Relaxed structures from a DFT study of a Ga dangling bond (backed by three N) near the interface of SiO2 on the polar faces of Al0.25Ga0.75N

They can include metastable forms and reference structures, such as a clean host or a free molecule. Learned potentials proposed many of the starting structures, and made any amorphous part.

A reaction's end (Al20Ga59H8N75O73Si33), relaxed in r2SCAN:
268
Lattice="11.4786 0 0 -0.4415 11.4701 0 0.8757 -0.6175 24.9292" pbc="T T T"
N 2.288 8.833 0.435
N 8.484 7.169 0.489
N 4.613 11.055 0.577
N 9.392 4.149 0.679
N 6.232 4.886 0.739
N 3.285 5.71 0.711
N 0.148 6.439 0.696
N 5.414 7.925 0.676
N 1.023 3.386 0.839
N 10.744 9.557 0.836
N 7.774 10.316 0.836
N 1.868 0.408 0.857
N 10.363 1.125 0.925
N 7.214 1.896 0.862
N 4.123 2.689 0.945
Ga 10.282 7.705 1.227
Ga 4.084 9.292 1.205
Ga 6.781 0.077 1.343
Ga 3.733 0.841 1.301
Ga 11.144 4.692 1.331
Ga 8.021 5.399 1.251
Ga 1.91 7.025 1.256
Ga 7.209 8.507 1.303
Al 1.041 10.059 1.273
Ga 9.002 2.384 1.401
Ga 2.775 3.967 1.416
Al 5.01 6.167 1.367
Al 9.475 10.847 1.431
Al 0.583 1.649 1.452
Ga 5.899 3.163 1.494
N 8.024 5.443 3.24
N 1.962 7.007 3.244
N 10.264 7.716 3.206
N 4.098 9.221 3.209
N 1.09 9.979 3.19
N 6.765 0.082 3.295
N 3.716 0.849 3.276
N 0.617 1.639 3.316
N 8.964 2.399 3.345
N 2.797 3.991 3.349
N 11.16 4.683 3.277
N 4.998 6.213 3.267
N 7.15 8.478 3.253
N 9.435 10.789 3.305
N 5.899 3.2 3.407
Ga 1.94 0.322 3.87
Ga 10.315 1.118 3.924
Ga 4.11 2.649 3.94
Ga 1.023 3.431 3.942
Ga 9.382 4.204 3.918
Al 6.306 4.971 3.917
Al 3.254 5.741 3.895
Ga 0.153 6.476 3.864
Ga 8.506 7.216 3.889
Al 5.413 7.981 3.858
Al 2.373 8.756 3.867
Ga 10.773 9.495 3.857
Ga 7.651 10.268 3.909
Ga 4.562 11.015 3.909
Ga 7.199 1.868 3.962
N 1.929 0.334 5.817
N 6.31 4.968 5.814
N 3.225 5.748 5.793
N 0.174 6.444 5.838
N 8.515 7.239 5.848
N 5.403 8.019 5.77
N 2.396 8.736 5.789
N 10.765 9.504 5.809
N 10.309 1.107 5.86
N 7.18 1.834 5.899
N 4.101 2.646 5.881
N 0.987 3.439 5.873
N 9.431 4.208 5.867
N 7.613 10.304 5.869
N 4.588 11.004 5.877
Al 11.174 4.69 6.447
Al 1.923 6.977 6.397
Al 4.129 9.248 6.443
Ga 1.053 10.021 6.444
Ga 9.422 10.775 6.438
Al 6.754 0.082 6.477
Ga 3.69 0.837 6.473
Ga 0.609 1.618 6.465
Ga 8.97 2.391 6.451
Ga 5.883 3.181 6.486
Ga 2.772 3.962 6.462
Ga 8.065 5.452 6.506
Ga 4.991 6.241 6.508
Ga 10.297 7.733 6.456
Ga 7.16 8.5 6.484
N 11.174 4.658 8.331
N 1.928 6.954 8.276
N 6.754 0.099 8.374
N 3.662 0.881 8.432
N 0.641 1.568 8.411
N 8.968 2.378 8.372
N 5.852 3.217 8.442
N 2.802 3.924 8.399
N 10.272 7.757 8.421
N 4.17 9.222 8.352
N 1.061 10.08 8.41
N 9.431 10.762 8.382
N 8.015 5.429 8.463
N 5.038 6.24 8.502
N 7.122 8.473 8.456
Al 4.102 2.675 8.947
Ga 0.164 6.449 8.924
Ga 2.373 8.723 8.932
Al 1.946 0.353 9.033
Ga 10.302 1.099 8.968
Ga 7.197 1.902 9.021
Ga 1.028 3.384 9.032
Ga 9.407 4.16 9.012
Ga 10.78 9.543 9.037
Ga 7.648 10.275 8.995
Ga 4.551 11.028 9.013
Al 6.293 4.942 9.133
Ga 3.233 5.707 9.083
Ga 8.485 7.221 9.065
Al 5.405 8 9.146
N 4.074 2.712 10.792
N 0.17 6.462 10.836
N 2.372 8.672 10.826
N 10.297 1.1 10.876
N 9.412 4.09 10.926
N 7.69 10.276 10.914
N 1.968 0.363 10.983
N 7.251 1.904 10.971
N 0.981 3.299 10.98
N 3.169 5.728 11.037
N 8.513 7.218 11.046
N 4.53 11.015 11.005
N 6.294 4.922 11.093
N 5.349 8.072 11.143
N 10.821 9.548 11.107
Ga 10.328 7.699 11.399
Ga 6.782 0.107 11.513
Ga 3.777 0.973 11.459
Ga 11.182 4.657 11.499
Ga 9.419 10.825 11.542
Al 0.549 1.53 11.553
Al 9.014 2.352 11.554
Ga 5.812 3.071 11.593
Al 1.848 6.981 11.561
Al 3.934 9.321 11.647
Ga 1.219 10.011 11.566
Ga 2.739 3.904 11.664
Ga 8.125 5.364 11.669
Ga 7.197 8.54 11.69
Ga 4.936 6.204 11.803
O 5.14 2.019 13.066
H 1.569 7.274 13.094
O 2.732 9.742 13.106
O 11.725 0.954 13.174
O 9.319 2.133 13.249
H 2.761 3.744 13.182
O 11.284 5.161 13.23
O 6.947 -0.112 13.278
H 11.009 7.789 13.329
O 8.61 5.242 13.402
H 10.292 8.052 13.41
O 7.624 8.9 13.446
O 5.003 6.081 13.634
O 9.105 11.041 13.743
Si 10.315 1.09 13.96
Si 7.524 10.396 14.041
Si 10.011 5.209 14.193
Si 5.255 2.321 14.67
Si 3.037 9.337 14.705
O 6.408 3.48 14.814
O 3.454 7.802 14.813
O 4.343 10.239 14.933
Si 4.207 6.386 15.004
O 3.769 2.742 15.162
O 10.151 3.997 15.24
O 10.052 6.553 15.151
O 3.035 5.273 15.255
O 10.663 1.469 15.491
O 5.727 1.101 15.613
O 6.932 10.461 15.554
O 1.181 3.279 15.666
Si 2.722 3.786 15.819
O 1.85 9.581 15.789
Si 5.411 10.986 15.876
Si 11.103 2.965 16.01
O 7.783 5.569 15.962
Si 7.156 4.055 16.135
Si 8.958 6.669 16.323
O 5.139 6.52 16.364
O 8.636 8.265 16.544
O 10.901 9.674 16.657
O 8.183 2.977 16.771
Si 0.962 9.419 17.152
O 5.987 4.224 17.25
O 3.001 3.806 17.391
Si 9.462 9.399 17.379
O 4.96 10.608 17.373
O 10.68 3.061 17.582
Si 5.639 5.736 17.72
O 8.586 10.739 17.664
O 9.517 6.197 17.77
O 1.072 7.961 17.904
Si 9.13 2.955 18.1
O 1.435 10.561 18.226
O 6.965 6.269 18.542
Si 3.144 4.629 18.752
O 4.414 5.642 18.761
Si 5.398 -0.415 18.925
O 8.963 1.584 18.916
O 1.842 5.569 18.949
O 9.881 8.911 18.87
Si 8.487 0.052 19.005
Si 8.483 5.777 18.952
O 4.48 0.916 19.107
O 8.648 4.165 19.082
O 6.911 0.012 19.227
Si 1.4 7.091 19.263
Si 1.69 -0.356 19.756
O 3.378 3.453 19.822
O 4.474 9.76 19.796
O 2.095 1.195 19.965
O 2.633 7.839 19.99
Si 3.578 1.873 20.077
Si 9.968 9.841 20.207
O 11.195 10.882 20.18
O 8.949 6.493 20.317
O 11.613 6.902 20.281
O 8.661 10.768 20.305
Si 3.287 9.13 20.71
O 2.156 10.283 20.802
Si 10.23 7.13 21.08
O 10.087 8.722 21.346
O 4.34 1.899 21.499
O 5.782 -0.26 22.078
O 3.646 8.67 22.235
Si 5.245 1.157 22.588
O 10.137 6.462 22.588
O 6.152 8.631 23.147
O 5.346 4.174 23.227
O 1.556 7.307 23.225
O 11.484 4.258 23.279
O 2.749 4.7 23.331
O 6.447 1.929 23.366
O 10.187 1.906 23.377
O 8.779 4.101 23.371
O 7.404 6.248 23.387
O 1.542 0.876 23.486
O 4.682 6.601 23.526
Si 2.695 8.38 23.537
Ga 6.013 10.368 23.517
O 8.199 -0.568 23.56
O 8.734 8.323 23.561
O 10.334 10.344 23.613
O 4.124 0.65 23.727
Ga 7.018 3.711 23.72
Ga 1.183 5.568 23.669
Si 8.961 6.737 23.677
O 1.994 9.86 23.66
Si 10.204 3.452 23.79
Si 4.2 5.069 23.837
Si 6.151 7.23 23.826
Ga 11.276 0.588 23.873
Si 2.71 -0.059 24.025
Si 8.861 9.851 23.993
H 1.926 2.757 24.743
H 11.563 9.032 24.744
H 8.053 1.251 24.765
H 5.094 2.115 24.861

A reaction's end (Al20Ga59H8N75O73Si33), relaxed in r2SCAN:
268
Lattice="11.4786 0 0 -0.4415 11.4701 0 0.8757 -0.6175 24.9292" pbc="T T T"
N 2.285 8.831 0.439
N 8.482 7.168 0.489
N 4.61 11.053 0.579
N 9.389 4.147 0.678
N 6.229 4.885 0.741
N 3.282 5.709 0.714
N 0.146 6.438 0.696
N 5.41 7.923 0.678
N 1.02 3.385 0.841
N 10.741 9.556 0.837
N 7.771 10.315 0.835
N 1.865 0.406 0.859
N 10.36 1.125 0.924
N 7.211 1.895 0.862
N 4.119 2.688 0.948
Ga 10.279 7.705 1.227
Ga 4.081 9.29 1.209
Ga 6.779 0.075 1.344
Ga 3.73 0.839 1.303
Ga 11.14 4.691 1.332
Ga 8.018 5.398 1.251
Ga 1.907 7.024 1.26
Ga 7.206 8.506 1.303
Al 1.038 10.058 1.276
Ga 8.999 2.384 1.401
Ga 2.772 3.966 1.421
Al 5.007 6.165 1.371
Al 9.472 10.846 1.43
Al 0.58 1.648 1.453
Ga 5.897 3.161 1.495
N 8.02 5.442 3.238
N 1.959 7.007 3.247
N 10.26 7.715 3.205
N 4.093 9.219 3.212
N 1.087 9.977 3.192
N 6.76 0.082 3.295
N 3.712 0.848 3.278
N 0.613 1.638 3.317
N 8.96 2.399 3.344
N 11.156 4.683 3.277
N 4.993 6.212 3.271
N 7.145 8.478 3.251
N 9.43 10.788 3.303
N 5.895 3.2 3.407
N 2.793 3.991 3.354
Ga 1.936 0.321 3.872
Ga 10.31 1.118 3.923
Ga 4.107 2.647 3.94
Ga 1.017 3.431 3.942
Ga 9.378 4.204 3.919
Al 6.304 4.97 3.917
Al 3.249 5.742 3.9
Ga 0.149 6.475 3.866
Ga 8.501 7.216 3.887
Al 5.409 7.982 3.86
Al 2.368 8.754 3.873
Ga 10.768 9.495 3.856
Ga 7.646 10.267 3.909
Ga 4.559 11.013 3.911
Ga 7.195 1.867 3.962
N 1.923 0.333 5.819
N 6.308 4.968 5.813
N 3.219 5.75 5.802
N 0.17 6.444 5.838
N 8.507 7.24 5.84
N 5.397 8.021 5.774
N 2.389 8.733 5.798
N 10.76 9.506 5.805
N 10.303 1.107 5.857
N 7.175 1.833 5.899
N 4.098 2.644 5.88
N 0.98 3.44 5.873
N 9.427 4.21 5.867
N 7.606 10.303 5.866
N 4.582 11.001 5.88
Al 11.168 4.693 6.449
Al 1.912 6.977 6.408
Al 4.123 9.247 6.448
Ga 1.043 10.021 6.448
Ga 9.415 10.775 6.438
Al 6.749 0.081 6.477
Ga 3.685 0.835 6.472
Ga 0.6 1.618 6.462
Ga 8.965 2.393 6.45
Ga 5.881 3.182 6.485
Ga 2.767 3.956 6.454
Ga 8.063 5.457 6.511
Ga 4.993 6.241 6.502
Ga 10.289 7.734 6.45
Ga 7.159 8.5 6.489
N 11.168 4.663 8.334
N 1.913 6.953 8.301
N 6.743 0.1 8.374
N 3.657 0.88 8.432
N 0.632 1.571 8.407
N 8.961 2.38 8.37
N 5.849 3.221 8.442
N 2.797 3.916 8.391
N 10.261 7.759 8.397
N 4.157 9.221 8.364
N 1.052 10.079 8.417
N 9.419 10.763 8.375
N 8.017 5.436 8.465
N 5.041 6.239 8.498
N 7.116 8.474 8.456
Al 4.101 2.672 8.941
Ga 0.116 6.461 8.941
Ga 2.361 8.733 8.928
Al 1.937 0.358 9.023
Ga 10.292 1.097 8.965
Ga 7.192 1.902 9.02
Ga 1.018 3.387 9.027
Ga 9.401 4.161 9.014
Ga 3.246 5.69 9.044
Ga 7.64 10.275 8.996
Ga 4.545 11.029 9.019
Al 6.302 4.945 9.132
Ga 8.497 7.232 9.095
Al 5.405 8.001 9.148
Ga 10.754 9.527 9.052
N 4.073 2.713 10.786
N 10.286 1.112 10.871
N 9.415 4.096 10.93
N 0.137 6.479 10.853
N 2.337 8.666 10.863
N 7.673 10.284 10.914
N 1.965 0.374 10.976
N 7.244 1.906 10.968
N 0.98 3.302 10.976
N 3.183 5.717 11.017
N 8.511 7.235 11.037
N 4.516 11.009 11.015
N 6.302 4.924 11.098
N 5.327 8.072 11.141
N 10.794 9.567 11.053
Al 1.844 6.938 11.321
Ga 6.776 0.109 11.521
Ga 3.773 0.976 11.457
Al 0.535 1.535 11.546
Ga 11.18 4.666 11.496
Ga 1.141 10.033 11.509
Ga 9.411 10.826 11.528
Al 9.007 2.359 11.555
Ga 5.813 3.075 11.589
Ga 2.738 3.886 11.652
Ga 8.145 5.402 11.663
Ga 10.305 7.727 11.716
Ga 7.199 8.535 11.684
Al 3.924 9.32 11.672
Ga 4.957 6.208 11.793
O 5.126 2.021 13.056
O 2.742 9.682 13.134
O 11.721 0.959 13.168
O 9.312 2.133 13.248
H 2.77 3.788 13.175
O 11.397 5.152 13.248
H 1.239 6.502 13.201
H 1.822 7.023 13.245
H 10.514 7.845 13.231
O 6.948 -0.066 13.291
O 8.708 5.271 13.378
O 7.527 8.913 13.451
O 4.984 6.067 13.627
O 9.098 11.036 13.724
Si 10.306 1.082 13.951
Si 7.512 10.409 14.034
Si 10.091 5.241 14.192
Si 5.263 2.312 14.66
Si 3.06 9.314 14.728
O 6.429 3.463 14.794
O 3.369 7.741 14.776
Si 4.2 6.365 15.003
O 4.407 10.146 14.951
O 3.783 2.741 15.161
O 10.19 3.995 15.209
O 10.136 6.55 15.183
O 3.027 5.254 15.26
O 10.655 1.458 15.485
O 5.699 1.077 15.598
O 6.961 10.49 15.565
O 1.195 3.244 15.67
Si 2.727 3.762 15.829
O 1.897 9.585 15.824
O 7.815 5.579 15.93
Si 5.431 10.972 15.884
Si 11.108 2.95 15.999
Si 7.18 4.067 16.104
Si 8.999 6.671 16.313
O 5.133 6.539 16.352
O 8.671 8.265 16.536
O 10.932 9.686 16.668
O 8.196 2.988 16.753
O 5.999 4.243 17.208
Si 0.985 9.423 17.173
O 3.006 3.795 17.4
Si 9.489 9.401 17.375
O 4.966 10.61 17.381
O 10.684 3.062 17.57
Si 5.649 5.744 17.702
O 8.607 10.737 17.664
O 9.53 6.192 17.768
O 1.089 7.96 17.916
Si 9.134 2.958 18.088
O 1.46 10.56 18.248
O 6.974 6.275 18.522
O 4.429 5.641 18.745
Si 3.158 4.628 18.755
Si 5.41 -0.418 18.935
O 8.962 1.586 18.902
Si 8.489 5.778 18.943
O 9.902 8.913 18.869
Si 8.503 0.05 19
O 1.86 5.57 18.96
O 4.498 0.916 19.123
O 8.646 4.165 19.072
O 6.928 -0.001 19.229
Si 1.41 7.09 19.276
Si 1.707 -0.35 19.773
O 3.403 3.457 19.828
O 4.484 9.755 19.802
O 2.107 1.204 19.97
O 2.635 7.845 20.009
Si 3.592 1.876 20.087
Si 9.984 9.841 20.208
O 11.213 10.879 20.195
O 8.95 6.493 20.31
O 11.617 6.893 20.285
O 8.681 10.775 20.302
Si 3.298 9.134 20.724
O 2.178 10.298 20.822
Si 10.23 7.126 21.079
O 10.092 8.718 21.345
O 4.342 1.903 21.513
O 5.784 -0.26 22.08
O 3.654 8.673 22.248
Si 5.247 1.155 22.597
O 10.132 6.457 22.586
O 6.155 8.628 23.149
O 5.344 4.172 23.23
O 1.559 7.304 23.225
O 11.482 4.257 23.279
O 2.748 4.696 23.334
O 6.447 1.926 23.376
O 10.187 1.905 23.375
O 8.777 4.099 23.371
O 7.402 6.246 23.389
O 1.542 0.874 23.487
O 4.68 6.598 23.528
Si 2.695 8.378 23.544
Ga 6.011 10.364 23.52
O 8.197 -0.569 23.56
O 8.736 8.322 23.558
O 10.332 10.344 23.612
O 4.125 0.642 23.732
Ga 7.016 3.711 23.724
Ga 1.183 5.566 23.67
Si 8.959 6.736 23.677
O 1.989 9.856 23.665
Si 10.203 3.451 23.789
Si 4.199 5.066 23.84
Si 6.149 7.227 23.829
Ga 11.275 0.587 23.873
Si 2.708 -0.062 24.027
Si 8.859 9.85 23.992
H 1.924 2.756 24.745
H 11.562 9.032 24.745
H 8.048 1.251 24.766
H 5.089 2.116 24.864

A reaction's end (Al20Ga59H8N75O73Si33), relaxed in r2SCAN:
268
Lattice="11.4786 0 0 -0.4415 11.4701 0 0.8757 -0.6175 24.9292" pbc="T T T"
N 2.272 8.837 0.442
N 8.472 7.175 0.487
N 4.597 11.056 0.58
N 9.377 4.154 0.678
N 6.217 4.893 0.742
N 3.269 5.715 0.716
N 0.134 6.444 0.696
N 5.399 7.928 0.679
N 1.008 3.392 0.842
N 10.729 9.562 0.836
N 7.759 10.318 0.829
N 1.848 0.409 0.863
N 10.348 1.132 0.922
N 7.198 1.901 0.86
N 4.105 2.698 0.954
Ga 8.006 5.405 1.247
Ga 10.268 7.711 1.226
Ga 4.068 9.294 1.209
Ga 6.767 0.08 1.338
Ga 3.716 0.846 1.297
Ga 11.127 4.697 1.331
Ga 1.894 7.029 1.26
Ga 7.194 8.511 1.299
Al 1.024 10.063 1.279
Ga 8.985 2.39 1.396
Ga 2.757 3.976 1.425
Al 4.994 6.172 1.371
Al 9.459 10.853 1.424
Al 0.566 1.655 1.452
Ga 5.884 3.168 1.494
N 8.005 5.452 3.235
N 1.945 7.017 3.248
N 10.246 7.725 3.205
N 7.129 8.487 3.247
N 4.077 9.228 3.213
N 1.073 9.986 3.195
N 6.744 0.091 3.29
N 3.697 0.858 3.276
N 0.599 1.65 3.315
N 8.944 2.41 3.339
N 11.141 4.694 3.277
N 4.977 6.222 3.272
N 9.415 10.799 3.299
N 5.88 3.21 3.406
N 2.779 4.003 3.357
Ga 1.921 0.332 3.869
Ga 10.294 1.13 3.915
Ga 4.092 2.657 3.937
Ga 1.002 3.441 3.94
Ga 9.363 4.214 3.914
Al 6.289 4.98 3.914
Al 3.233 5.755 3.904
Ga 0.137 6.486 3.865
Ga 8.484 7.225 3.88
Al 5.393 7.992 3.859
Al 2.353 8.764 3.875
Ga 10.753 9.506 3.853
Ga 7.63 10.277 3.901
Ga 4.542 11.024 3.907
Ga 7.18 1.877 3.957
N 1.905 0.347 5.817
N 10.286 1.125 5.849
N 6.29 4.981 5.81
N 3.2 5.767 5.808
N 0.159 6.459 5.84
N 8.487 7.251 5.832
N 5.379 8.034 5.773
N 2.372 8.747 5.803
N 10.742 9.521 5.803
N 7.158 1.847 5.892
N 4.081 2.657 5.877
N 0.965 3.455 5.872
N 9.411 4.224 5.861
N 7.585 10.316 5.857
N 4.563 11.013 5.876
Ga 8.947 2.408 6.444
Al 11.151 4.707 6.442
Al 1.897 6.995 6.421
Ga 10.268 7.745 6.435
Al 4.105 9.261 6.449
Ga 1.025 10.036 6.446
Ga 9.392 10.794 6.422
Al 6.729 0.096 6.468
Ga 3.667 0.85 6.469
Ga 0.582 1.633 6.457
Ga 5.864 3.194 6.482
Ga 2.752 3.97 6.45
Ga 8.046 5.47 6.505
Ga 4.978 6.255 6.501
Ga 7.142 8.513 6.481
N 11.15 4.684 8.326
N 1.9 6.982 8.328
N 6.72 0.119 8.362
N 3.635 0.898 8.427
N 0.612 1.594 8.402
N 8.941 2.399 8.364
N 5.829 3.235 8.439
N 2.783 3.934 8.388
N 10.235 7.768 8.378
N 7.098 8.488 8.446
N 4.137 9.237 8.369
N 1.026 10.101 8.42
N 9.389 10.789 8.354
N 7.998 5.449 8.457
N 5.027 6.253 8.499
Al 4.083 2.686 8.943
Ga 0.087 6.479 8.931
Ga 2.345 8.775 8.944
Al 1.916 0.385 9.021
Ga 10.271 1.117 8.957
Ga 7.172 1.916 9.014
Ga 1.001 3.411 9.019
Ga 9.383 4.179 9.008
Ga 3.24 5.7 9.04
Ga 10.709 9.541 9.015
Ga 7.613 10.293 8.979
Ga 4.527 11.051 9.019
Al 6.288 4.956 9.132
Ga 8.475 7.243 9.086
Al 5.391 8.016 9.149
N 4.051 2.728 10.787
N 10.266 1.138 10.865
N 9.405 4.117 10.92
N 0.12 6.51 10.851
N 2.307 8.726 10.916
N 7.64 10.302 10.894
N 1.934 0.402 10.98
N 7.224 1.921 10.964
N 0.968 3.339 10.961
N 3.169 5.743 11.032
N 8.496 7.241 11.028
N 10.721 9.577 10.986
N 4.501 11.033 10.996
N 6.288 4.933 11.095
N 5.321 8.083 11.133
Al 1.835 6.972 11.22
Ga 1.035 10.068 11.442
Ga 6.751 0.124 11.517
Ga 3.762 0.99 11.477
Al 0.514 1.585 11.532
Al 8.982 2.386 11.543
Ga 11.168 4.694 11.505
Ga 9.37 10.851 11.5
Ga 5.791 3.085 11.587
Ga 2.718 3.903 11.662
Ga 8.133 5.413 11.668
Ga 10.278 7.751 11.706
Ga 7.191 8.548 11.671
Al 3.946 9.348 11.711
Ga 4.955 6.226 11.8
O 5.104 1.989 13.043
O 11.703 1.086 13.174
O 9.249 2.165 13.243
H 2.771 3.766 13.18
O 11.398 5.163 13.24
H 10.52 7.888 13.216
O 3.042 9.678 13.23
O 6.921 -0.12 13.281
O 8.708 5.273 13.377
O 7.587 8.912 13.429
H 0.377 9.719 13.512
H 0.477 10.471 13.517
O 5.01 6.046 13.623
O 9.111 11.071 13.65
Si 10.272 1.139 13.933
Si 7.546 10.408 14.008
Si 10.101 5.244 14.184
Si 5.25 2.217 14.662
O 6.418 3.367 14.831
O 3.266 7.597 14.788
Si 3.185 9.199 14.792
Si 4.196 6.289 14.997
O 3.77 2.615 15.188
O 10.205 3.999 15.208
O 10.122 6.551 15.177
O 4.601 9.816 15.2
O 3.086 5.127 15.25
O 5.653 0.931 15.537
O 10.603 1.457 15.482
O 7.094 10.521 15.562
O 1.197 3.179 15.68
Si 2.738 3.667 15.845
O 1.968 9.559 15.828
O 7.82 5.531 15.937
Si 5.543 10.879 15.948
Si 11.103 2.938 16.001
Si 7.182 4.016 16.117
O 5.144 6.497 16.336
Si 8.998 6.643 16.32
O 8.688 8.241 16.573
O 10.963 9.666 16.679
O 8.204 2.947 16.777
O 6.005 4.207 17.221
Si 1.031 9.401 17.163
O 3.004 3.735 17.419
Si 9.518 9.377 17.402
O 5.18 10.64 17.486
O 10.694 3.056 17.574
Si 5.663 5.719 17.692
O 8.62 10.699 17.732
O 9.541 6.153 17.767
O 1.12 7.944 17.922
Si 9.152 2.936 18.108
O 1.509 10.545 18.234
O 6.987 6.25 18.519
O 4.438 5.626 18.729
Si 3.177 4.603 18.75
O 9.021 1.566 18.931
Si 8.501 5.755 18.948
O 9.955 8.887 18.891
Si 5.505 -0.416 19.034
O 1.884 5.551 18.956
Si 8.558 0.034 19.076
O 8.655 4.141 19.09
O 4.558 0.899 19.178
Si 1.437 7.071 19.28
O 6.998 0.02 19.411
Si 1.761 -0.358 19.754
O 3.446 3.454 19.84
O 4.546 9.727 19.839
O 2.14 1.202 19.942
O 2.655 7.837 20.019
Si 3.622 1.873 20.101
Si 10.055 9.815 20.229
O 11.277 10.856 20.194
O 8.971 6.484 20.308
O 11.645 6.852 20.289
O 8.765 10.758 20.362
Si 3.332 9.121 20.735
O 2.238 10.309 20.812
Si 10.259 7.099 21.08
O 10.165 8.691 21.363
O 4.327 1.912 21.548
O 5.761 -0.259 22.097
O 3.656 8.665 22.267
Si 5.237 1.158 22.62
O 10.134 6.439 22.591
O 6.159 8.627 23.147
O 5.332 4.167 23.236
O 1.544 7.31 23.229
O 11.48 4.249 23.283
O 2.738 4.703 23.334
O 6.443 1.925 23.392
O 10.172 1.907 23.376
O 8.767 4.1 23.371
O 7.398 6.249 23.39
O 1.533 0.882 23.488
O 4.678 6.596 23.529
O 8.741 8.325 23.543
Si 2.68 8.382 23.549
Ga 6.001 10.36 23.524
O 8.185 -0.568 23.558
O 10.324 10.351 23.611
Ga 7.007 3.714 23.726
Ga 1.171 5.569 23.669
Si 8.957 6.739 23.672
O 1.978 9.863 23.66
O 4.116 0.647 23.757
Si 10.193 3.453 23.789
Si 4.189 5.068 23.841
Si 6.144 7.227 23.829
Ga 11.266 0.593 23.869
Si 2.695 -0.058 24.031
Si 8.85 9.853 23.984
H 1.914 2.765 24.746
H 11.552 9.037 24.744
H 8.031 1.258 24.763
H 5.073 2.132 24.871
